First-principles data

1. Al5In3P4As4 [No. 1]: SCAN (remark: doubtful: it includes the strain energy of another functional's geometry) energy of mixing ΔE_mix (reference states: In2PAs and Al2PAs, both in space group Cm) 13.97 meV atom⁻¹